Computed values

compound	system	theory	remark	thermodynamic energy threshold E$_{thr}$ at 0 K [eV]
gas-phase dissociative ionization e⁻ + Zr(OMe)4(NCMe) → Zr(OMe)4⁺ + MeCN + 2 e⁻	NCMe: acetonitrile	r²SCAN-D4//ωB97X-D3(BJ)	not checked against measurements	8.97
the gas-phase dissociative ionization e⁻ + CoCp(NMe3) → Co(NMe3) + Cp⁺ + 2 e⁻	-	PBE0-D3(BJ)//ωB97X-D3(BJ)	not checked against measurements	11.62
the gas-phase dissociative ionization e⁻ + VCl3(NMe2) → VCl3 + NMe2⁺ (rearranged) + 2 e⁻	-	CCSD(T)//ωB97X-D3(BJ)	not checked against measurements; some of this molecule's thresholds have a large triples correction; spin-contaminated	8.77
gas-phase dissociative electron attachment e⁻ + WOCl4(thf) → WCl4(thf)⁻ + O	thf: tetrahydrofuran	PBE0-D3(BJ)//ωB97X-D3(BJ)	not checked against measurements	3.98
gas-phase dissociative electron attachment e⁻ + Sc(OEt)3 → Sc(OEt)2⁻ + OEt	-	ωB97M-V//ωB97X-D3(BJ)	not checked against measurements; a structure keeps a stray imaginary mode	4.15
the gas-phase dissociative electron attachment e⁻ + TiF4(C2H4) → TiF4⁻ + C2H4	-	CCSD(T)//ωB97X-D3(BJ)	not checked against measurements; some of this molecule's thresholds have a large triples correction	-1.49
gas-phase ion-pair formation e⁻ + MgCp(SMe) → Mg(SMe)⁺ + Cp⁻ + e⁻	-	CCSD(T)//ωB97X-D3(BJ)	not checked against measurements	8.89
gas-phase dissociative electron attachment e⁻ + Se(NEt2)(OH) → Se(OH)⁻ + NEt2	-	r²SCAN-D4//ωB97X-D3(BJ)	not checked against measurements	0.36
the gas-phase dissociative electron attachment e⁻ + CrO2(NMe2)2 → CrO2(NMe2)⁻ + NMe2	-	r²SCAN-D4//ωB97X-D3(BJ)	not checked against measurements; the double hybrid and the other functionals disagree	0.96
gas-phase ion-pair formation e⁻ + ZnCl(NMe2) → ZnCl⁻ + NMe2⁺ (rearranged) + e⁻	-	PBE0-D3(BJ)//ωB97X-D3(BJ)	not checked against measurements	6.50
gas-phase ion-pair formation e⁻ + SeMe(OtBu) → Se(OtBu)⁻ + CH3⁺ + e⁻	-	ωB97M-V//ωB97X-D3(BJ)	not checked against measurements	10.46
gas-phase dissociative ionization e⁻ + MgCp(NHtBu) → MgCp + NHtBu⁺ (rearranged) + 2 e⁻	-	B2GP-PLYP-D3(BJ)//ωB97X-D3(BJ)	not checked against measurements	8.23
gas-phase dissociative electron attachment e⁻ + NbHEt4 → NbEt4⁻ (rearranged) + H	-	ωB97M-V//ωB97X-D3(BJ)	not checked against measurements	1.58
the gas-phase ion-pair formation e⁻ + MoCpH(CO) → MoCp(CO)⁺ + H⁻ + e⁻	-	CCSD(T)//ωB97X-D3(BJ)	not checked against measurements; some of this molecule's thresholds have a large triples correction	8.56
the gas-phase dissociative ionization e⁻ + ScCp2(SH) → ScCp2 + SH⁺ + 2 e⁻	-	r²SCAN-D4//ωB97X-D3(BJ)	not checked against measurements	14.21
gas-phase dissociative ionization e⁻ + ZnH(OSiMe3) → Zn(OSiMe3)⁺ (rearranged) + H + 2 e⁻	-	CCSD(T)//ωB97X-D3(BJ)	not checked against measurements	9.59
the gas-phase dissociative ionization e⁻ + CoH(chd) → Co(chd) + H⁺ + 2 e⁻	chd: 1,3-cyclohexadiene	CCSD(T)//ωB97X-D3(BJ)	not checked against measurements; spin-contaminated; a ground state's spin is unsure	16.74